Simulation summary

Li and Y co-doped wurtzite ZnO (16.7% and 16.7% of cation sites, respectively) (stress-free, Zn32Li8Y8O48 SQS supercell, one configuration) was studied in DFT-r2SCAN (remark: not checked against measurements), where its piezoelectric coupling coefficient k_t^2 equals 12.9 %.